- tetragonal SrZrO3, -1% uniaxial strain along [110]: PBE a-axis lattice constant 5.785 angstrom, c 8.416 angstrom, mass density 5.350 g/cm^3, ⟨dNN⟩ 2.204 angstrom, shortest center-to-vertex distance in the O coordination polyhedron 2.092 angstrom, maximum first-shell bond length around oxygen 2.111 angstrom [observed: unstrained SrZrO3 (tetragonal perovskite, I4/mcm): density = 5.3 g/cm³ (1173 K, theoretical density); unstrained SrZrO3 (tetragonal, I4/mcm): a = 5.85, c = 8.295 Å (high-temperature form, above 900 C)]